First-principles data

r2SCAN+rVV10 run on free-standing (001) slab of tetragonal (P42/nmc) HfO2 with 6 cation layers, indexed on a 3.6 × 3.6 × 5.2 Å cell, 2×1 cell, bare (remark: not checked against measurements; it may have no barrier to the lower form; only metastable) finished: average nearest-neighbour bond length in cation plane 1 counted inwards from the surface (mean of upper and lower faces) = 2.034 Å, average nearest-neighbour bond length in cation plane 2 counted inwards from the surface (mean of upper and lower faces) = 2.096 Å, average nearest-neighbour bond length in cation plane 3 counted inwards from the surface (mean of upper and lower faces) = 2.122 Å
r2SCAN+rVV10 run on substrate-free ZrO2 film with a thickness of 2 cation layers, cut parallel to the (010) plane of the polar Pca21 crystal, polar axis c, in-plane lattice relaxed, with areas as cut, bare (remark: not checked against measurements; the film left that phase as it relaxed, and what it became depends on the search) finished: average nearest-neighbour bond length in cation plane 1 counted inwards from the surface (mean of upper and lower faces) = 2.057 Å
r2SCAN+rVV10 run on a free-standing (111) film of 3 cation layers cut from polar orthorhombic (Pca21) Hf0.5Zr0.5O2, polar axis c, Hf and Zr in alternate planes, with 1 × (OH⁻ added on the positive face and H⁺ added on the negative face) per 45 Å² cell (remark: not checked against measurements) finished: average nearest-neighbour bond length in cation plane 1 starting from the polarisation's positive face = 2.141 Å, average nearest-neighbour bond length in cation plane 2 starting from the polarisation's positive face = 2.139 Å, average nearest-neighbour bond length in cation plane 3 starting from the polarisation's positive face = 2.120 Å
r2SCAN+rVV10 run on freestanding (11-20)-oriented α-Al2O3 (corundum structure, R-3c) film 10 cation layers thick, indexed on a 4.8 × 4.8 × 13.0 Å cell, bare (remark: not checked against measurements) finished: average nearest-neighbour bond length in cation plane 1 counted inwards from the surface (mean of upper and lower faces) = 1.851 Å, average nearest-neighbour bond length in cation plane 2 counted inwards from the surface (mean of upper and lower faces) = 1.899 Å, average nearest-neighbour bond length in cation plane 3 counted inwards from the surface (mean of upper and lower faces) = 1.898 Å, average nearest-neighbour bond length in cation plane 4 counted inwards from the surface (mean of upper and lower faces) = 1.898 Å, average nearest-neighbour bond length in cation plane 5 counted inwards from the surface (mean of upper and lower faces) = 1.898 Å
r2SCAN+rVV10 run on suspended 6-cation-layer-thick TiO2 membrane cut parallel to the (112) plane of anatase (I41/amd), with 4 H2O taken up on each face per 29 Å² cell (remark: not checked against measurements) finished: average nearest-neighbour bond length in cation plane 1 counted inwards from the surface (mean of upper and lower faces) = 1.938 Å, average nearest-neighbour bond length in cation plane 2 counted inwards from the surface (mean of upper and lower faces) = 1.944 Å, average nearest-neighbour bond length in cation plane 3 counted inwards from the surface (mean of upper and lower faces) = 1.946 Å
r2SCAN+rVV10 run on free-standing wurtzite (P6_3mc) GaN(0001) slab with 10 cation layers, 2×2 cell, with 3 × (OH⁻ added on the positive face and H⁺ added on the negative face) per 35 Å² cell (remark: not checked against measurements) finished: average nearest-neighbour bond length in cation plane 1 starting from the polarisation's positive face = 1.941 Å, average nearest-neighbour bond length in cation plane 2 starting from the polarisation's positive face = 1.950 Å, average nearest-neighbour bond length in cation plane 3 starting from the polarisation's positive face = 1.948 Å, average nearest-neighbour bond length in cation plane 4 starting from the polarisation's positive face = 1.948 Å, average nearest-neighbour bond length in cation plane 5 starting from the polarisation's positive face = 1.948 Å, average nearest-neighbour bond length in cation plane 6 starting from the polarisation's positive face = 1.948 Å
r2SCAN+rVV10 run on free-standing SnO2(101) thin film (rutile, P42/mnm, 6 cation layers), with 1 HCl taken up on each face per 27 Å² cell (remark: not checked against measurements) finished: average nearest-neighbour bond length in cation plane 1 counted inwards from the surface (mean of upper and lower faces) = 2.085 Å, average nearest-neighbour bond length in cation plane 2 counted inwards from the surface (mean of upper and lower faces) = 2.062 Å, average nearest-neighbour bond length in cation plane 3 counted inwards from the surface (mean of upper and lower faces) = 2.061 Å
r2SCAN+rVV10 run on β-Ga2O3 film (C2/m phase, (010) orientation, free-standing, 10 cation layers), indexed on a 12.2 × 3.0 × 5.8 Å cell, at +2% biaxial strain, bare (remark: not checked against measurements) finished: average nearest-neighbour bond length in cation plane 1 counted inwards from the surface (mean of upper and lower faces) = 1.926 Å, average nearest-neighbour bond length in cation plane 2 counted inwards from the surface (mean of upper and lower faces) = 1.906 Å, average nearest-neighbour bond length in cation plane 3 counted inwards from the surface (mean of upper and lower faces) = 1.943 Å, average nearest-neighbour bond length in cation plane 4 counted inwards from the surface (mean of upper and lower faces) = 1.945 Å, average nearest-neighbour bond length in cation plane 5 counted inwards from the surface (mean of upper and lower faces) = 1.944 Å